Calculated properties

Formula; Symmetry; System; Functional; E_surf [J m-2]
BaCa2Mg(110) surface; P4/mmm; film thickness 11.1 Å; r²SCAN+SOC; 0.44
CuInS2(010) surface; Pna21; film thickness 3.9 Å; r²SCAN+D3(BJ); 0.61
HgZn2Se3; Cc; (010) surface, 6.2 Å film; PET-OMat-S (machine-learned potential); 0.24
FePt2Ni6(001) surface; C2/m; film thickness 7.2 Å; SevenNet-0 (machine-learned potential); 1.67